When Al1 Hg1 In1 O4 (space group R3m) is calculated with MACE-MPA-0 (machine-learned potential), the softest optical mode frequency at q = 0 (negative if unstable) is 40.00 cm⁻¹.
When Hf2TaC3 (space group I4/mmm) is calculated with MACE-MPA-0 (machine-learned potential), the softest optical mode frequency at q = 0 (negative if unstable) is 129.4 cm⁻¹.
When NbWO4 (space group I-4m2) is calculated with PET-OMAD-S (machine-learned potential), the softest optical mode frequency at q = 0 (negative if unstable) is 111.9 cm⁻¹.
We ran PBE on Cd1 Pb3 S4 (space group R-3m) and found that its softest optical mode frequency at q = 0 (negative if unstable) is 37.49 cm⁻¹.
When Al2 Ga1 In2 P5 (space group Cm) is calculated with PBE, the softest optical mode frequency at q = 0 (negative if unstable) is 62.20 cm⁻¹.
When Al2 Co1 Rh1 (space group P4/mmm) is calculated with PBE, the softest optical mode frequency at q = 0 (negative if unstable) is 164.7 cm⁻¹.
We ran SevenNet-l3i5 (machine-learned potential) on Nb1 Si2 Ti1 (space group Immm) and found that its softest optical mode frequency at q = 0 (negative if unstable) is 115.7 cm⁻¹.
When Co1 Cu1 (space group P-3m1) is calculated with MACE-MPA-0 (machine-learned potential), the softest optical mode frequency at q = 0 (negative if unstable) is 83.67 cm⁻¹.
When As1 In3 P2 (space group I-4m2) is calculated with PET-OMAD-S (machine-learned potential), the softest optical mode frequency at q = 0 (negative if unstable) is 55.35 cm⁻¹.
When ordered Zr0.5Ti0.5Si (space group Pmn2_1) is calculated with r2SCAN, the softest optical mode frequency at q = 0 (negative if unstable) is 159.8 cm⁻¹.
We ran PBEsol on Al1 As1 Ga2 Sb2 (space group Imm2) and found that its softest optical mode frequency at q = 0 (negative if unstable) is 50.27 cm⁻¹.
When Bi4 Sb2 Te9 (space group C2/m) is calculated with PET-OMAD-S+D3(BJ) (machine-learned potential), the softest optical mode frequency at q = 0 (negative if unstable) is 35.12 cm⁻¹.